DFT results

- HfO2 (Pca21), Si on Hf's site next to interstitial O, charge -2, at a 3-fold site of O, C1 symmetry: r2SCAN interatomic distance d_Si–O from the defect Si, averaged over 4 adjacent O atoms 1.682 Å, minimum O-Si bond distance at the defect site 1.661 Å, total magnetic moment (spin contribution) 0 μB
- hydroxylated α-cristobalite SiO$_2$(101) (single silanols, 4.9 OH/nm²), reaction O-GaMe2* + N2O → O-GaMe(OMe)* + N2 (oxidant's insertion; following O-H* + GaMe3 → O-GaMe2* + CH4; the grafted Ga is bonded to one O and one OH of the surface), 1.63 nm² cell: rev-vdW-DF2//r²SCAN+rVV10 (remark: not checked against measurements) E(TS) − E(adsorbed reactants) 1.89 eV, transition-state energy relative to the separated reactants 1.65 eV, reverse activation energy relative to the adsorbed products 4.43 eV, effective activation barrier E$_{eff}$ (maximum height of any state above any preceding state, desorption included) 1.89 eV